Simulation summary

Al$_7$P$_6$Sb (space group Cm), at 2 gigapascals by MS2 => mean atomic volume 21 Å3/atom
NaSrHfNbO$_6$ (space group P4/nmm) by HSE06 => mean atomic volume 13 Å3/atom
Ba2AgAuTe2F2 (space group P-4m2) by PBEsol => direction-averaged hole mass m$_h$ (harmonic mean) 0.395 m0
AgAl2S4 (space group P-42m), +0.5% biaxial strain in the (001) plane by BLYP => mean atomic volume 24 Å3/atom
Fe2MnB2 (space group P4/mbm) by HSE06 => computed bandgap 0.0 eV
U$_2$Fe$_3$Sn (space group P6$_3$/mmc) by BEEF-vdW (remark: doubtful: it includes the strain energy of another functional's geometry) => formation energy 0.0 eV/atom
RbPtO$_6$I (space group P312), fixed KPtO$_6$I cell by r²SCAN => B$_0$ 81 GPa
CsGeO$_6$Cl (space group P312) by r²SCAN => mean atomic volume 15 Å3/atom
C$_6$H$_6$O$_7$ (space group P2$_1$2$_1$2$_1$), at 1.5 gigapascals by r2SCAN+D3(BJ) => maximum distance from O to its first-shell neighbors 1.424 Å, change in cell volume -5.978 %
Mg$_2$TiSiN$_4$ (space group Pmn2$_1$), ε$_{biax}$ = +1.5% in the (001) plane by PBEsol => mean atomic volume 12 Å3/atom
Zr5Ru4In (space group P4/mmm) by HSEsol+SOC => computed bandgap 0.0 eV
FeMnO$_3$ (space group P2$_1$/m), at 8 gigapascals by MGGAC => magnetization M 1.4 μB/atom
MgRh$_4$Al$_3$ (space group I4$_1$/amd) by PBEsol => formation energy -1.0 eV/atom
ordered ZrI$_2$Br$_{0.5}$Cl$_{0.5}$ (space group Pm), at 6 gigapascals by MS0 => computed bandgap 0.0 eV
Ga$_3$Se$_2$S (space group P3m1) by rev-vdW-DF2 => direction-averaged hole mass m$_h$ (harmonic mean) 0.244 m0
HfCo$_3$ (space group Pm$\bar{3}$m) by SevenNet-l3i5 (machine-learned potential) => shear modulus (VRH average) 37.68 GPa, VRH Young's modulus 105.6 GPa, elastic stiffness coefficient c$_{11}$ 208.7 GPa, elastic stiffness coefficient c$_{12}$ 161.5 GPa, elastic stiffness coefficient c$_{44}$ 51.63 GPa, Poisson's ratio from the Hill-averaged bulk and shear moduli 0.401
Pb$_2$CdSnTe$_4$ (space group Imma), Imma-ordered, unlike-pair fraction 46% by LDA (remark: doubtful: it includes the strain energy of another functional's geometry) => energy relative to the ordered Cmmm structure -16.86 meV/atom
Hf$_7$P$_3$ (space group P6$_3$mc) by LDA (remark: doubtful: it includes the strain energy of another functional's geometry) => formation energy -0.9 eV/atom
Ge$_2$Si$_2$C (space group Imm2), at 8 gigapascals by r²SCAN => mean atomic volume 16 Å3/atom
CsAgSe (space group Cmcm) by r²SCAN => effective mass of electrons 0.47 m0
KSnH (space group P2$_1$/m) by r²SCAN => effective mass of electrons 0.16 m0
Nb2WCo4Pt (space group Pmmm) by HSE06 => density of states N(E) averaged over approximately E$_F$ ± 0.2 eV 0.303 states/eV per atom
In$_4$GaAlAs$_6$ (space group Cm) by PET-MAD-S 1.6+D3(BJ) (machine-learned potential) => lowest optical phonon frequency at Γ (imaginary shown as negative) 43.92 1/cm
NiAs-type magnesium telluride, +1% axial strain in the [1$\bar{1}$00] direction by HLE17 => effective mass of electrons 0.31 m0